First-principles data

1. hydroxylated monoclinic ZrO2(-111) with 2.3 terminal OH, 2.3 bridging OH and 2.3 H2O per nm², etch step *Zr + *OH + HF(g) + NH3(g) → *Zr-F + H2O(g) + NH3(g) (HF turning OH into H2O, with NH3 as the proton's relay), in-plane cell area of 1.33 nm²: rev-vdW-DF2//r2SCAN+rVV10 (remark: not checked against measurements) E(slab with both reactants co-adsorbed) − E(slab) − ΣE(isolated molecules) -2.02 eV, E(separated products) − E(separated reactants) -0.23 eV, net energy change from separated reactants to separated products at the best site located -0.47 eV
2. α-cristobalite SiO2(101) with 4.9 single silanols per nm², etch step (*CH2)SiF(CH3)2 + HF(g) + NH3(g) → *CH3 + NH3(g) + SiF2(CH3)2(g) (HF breaking the last Si-C back bond, with NH3 as the proton's relay), 1.63 nm² cell: HSE06-D3(BJ)//r2SCAN+rVV10 (remark: not checked against measurements; a proton is already shared or passed in the adsorbed state) E(slab with both reactants co-adsorbed) − E(slab) − ΣE(isolated molecules) -1.51 eV
3. H-Ge(110) surface with each top Ge atom singly terminated, etch step (*Ge)(*GeH)2GeF + HF(g) + H2O(g) → (*GeH)2GeF2 + *GeH + H2O(g) (HF breaking the Ge-Ge back bond, with H2O as the proton's relay), in-plane cell area of 1.36 nm²: HSE06-D3(BJ)//r2SCAN+rVV10 with a ωB97M-V cluster correction (remark: not checked against measurements) E(slab with both reactants co-adsorbed) − E(slab) − ΣE(isolated molecules) -0.84 eV, E(separated products) − E(separated reactants) -0.02 eV, ΔE (separated reactants → adsorbed products) -0.09 eV, energy required to desorb the volatile reaction product 0.07 eV
4. β-Si3N4(0001) with 6.0 NH2 and 6.0 NH per nm², etch step (*N)2(*NH)Hf(NH2) + HF(g) + H2O(g) → (*N)2(*NH)HfF + H2O(g) + NH3(g) (HF replacing NH2, with H2O as the proton's relay; Hf in place of the reacting Si atom; the site also has a dative bond to *NH), 1.50 nm² cell: RPBE//r2SCAN+rVV10 (remark: not checked against measurements; a proton is already shared or passed in the adsorbed state) E(slab with both reactants co-adsorbed) − E(slab) − ΣE(isolated molecules) -0.93 eV
5. H-covered 4H-SiC(0001) with one adatom bound to each topmost Si, etch step (*C)Si(OH)3 + H2O(g) + H2O(g) → *CH + H2O(g) + Si(OH)4(g) (H2O breaking the last Si-C back bond, with a second H2O as the proton's relay; once the site has reacted with 2 H2O), in-plane cell area of 0.98 nm²: HSE06-D3(BJ)//r2SCAN+rVV10 (remark: not checked against measurements; on the hexagonally stacked one of this polytype's two terraces) E(slab with both reactants co-adsorbed) − E(slab) − ΣE(isolated molecules) -1.10 eV
6. AlN(0001) (top-layer Al sites: 75% Al-OH, 25% Al-H2O), etch step *Al + *OH + HCl(g) + H2O(g) → *Al-Cl + H2O(g) + H2O(g) (HCl turning OH into H2O, with H2O as the proton's relay), in-plane cell area of 1.00 nm²: rev-vdW-DF2//r2SCAN+rVV10 (remark: not checked against measurements; the polar slab has an unscreened field; the surface is metastable, as it has a lower form) E(slab with both reactants co-adsorbed) − E(slab) − ΣE(isolated molecules) -0.96 eV